First-principles data

Calculations on Ni substituting for Co in Li2CoCrO4 (space group P2/m) (1 in 8) with HSEsol (remark: doubtful) yield a calculated widest band gap in the vicinity of the Fermi level of 2.139 eV. Calculations on Te substituting for As in GaAlPAs (space group Pmm2) (25% Te) with DFT (PBEsol) yield a calculated widest band gap in the vicinity of the Fermi level of 0.682 eV and a calculated highest occupied to lowest unoccupied eigenvalue gap of 0.000 eV.